First-principles data

[r²SCAN] W2CoNiP4 (P-3m1): calculated band gap with SOC = 0.00 eV
[r²SCAN] Sc6P2Te3Se (C2/m): calculated band gap with SOC = 0.00 eV
[r²SCAN+rVV10] SrRhBi3 (Pmn21): calculated band gap with SOC = 0.00 eV
[r²SCAN] Fe2HfSi (Cmcm): calculated band gap with SOC = 0.00 eV
[r²SCAN] V5W11 (P4/mmm): calculated band gap with SOC = 0.00 eV
[r²SCAN] SrIr2Zn2B (P4/mmm): calculated band gap with SOC = 0.00 eV
[r²SCAN] Y2Pt4In3Si (P-4m2): calculated band gap with SOC = 0.00 eV
[HSE] YInBi2 (P4/mmm): calculated band gap with SOC = 0.00 eV
[r²SCAN] Mg2Ir5SnB2 (P4/mbm): calculated band gap with SOC = 0.00 eV
[r²SCAN] Hf3Pd2Cu (P4/mmm): calculated band gap with SOC = 0.00 eV
[HSE] K2SbAs (Amm2): calculated band gap with SOC = 0.00 eV
[r²SCAN] BaPtGa (P213): calculated band gap with SOC = 0.00 eV